formula & symmetry & case & functional & result \\
\hline
AgCuSnSe$_3$(010) & Cm, no. 8 & 8.3 Å film & GGA-PBE & E$_{vac}$ − E$_{CBM}$ 5.0 eV \\
TiNiCuZn(110) & P4mm, no. 99 & 4.3 Å film & r2SCAN+rVV10 & work function 4.4 eV \\
ZnSiCS(11$\bar{2}$0) & R3m, no. 160 & 8.2 Å film & PBEsol+D3(BJ) & ionization energy 4.7 eV \\
Li$_2$TaNbO$_6$ & R3, no. 146 & - & GGA-PBEsol & ⟨ε$_∞$⟩ 4.372 \\